According to r2SCAN meta-GGA, hexagonal Na2NiCuAs2 in P-6m2 has a bulk modulus of 50 GPa.
According to PET-MAD-S 1.6 (machine-learned potential), CsCl-type rhodium aluminide has a volume of 13 Å³/atom.
At the PET-MAD-S 1.6 (machine-learned potential) level, tetragonal Sr2CdNBi in P4/mmm shows an elastic constant C44 of 46.53 GPa, a highest zone-centre vibration of the computed cell of 410.4 cm⁻¹, a Poisson's ratio (Hill average) of 0.220, a longitudinal speed of sound in a polycrystal of 3.892 km/s, a transverse speed of sound in a polycrystal of 2.333 km/s and an elastic Debye temperature of 261.2 K.
According to GGA-PBEsol, Sr2MnZnO2SeS in P3m1 (2 + 2 superlattice) has a magnetic moment of 0.6 μB/atom.
According to vdW-DF-cx, MgYAu2Zn2 in P-3m1 has a density of states within about 0.4 eV of the Fermi level of 0.465 states/eV per atom.
According to HSE06 hybrid DFT, orthorhombic CuIrAl10 in Pmmm (1 + 1 superlattice) has a theoretical band gap of 0.0 eV.
At the r2SCAN meta-GGA level, orthorhombic W4Ir2PtAg in Pmm2 shows a formation energy of 0.0 eV/atom.
According to r2SCAN-L, tetragonal TaMnNi2 in I4/mmm has a volume of 13 Å³/atom.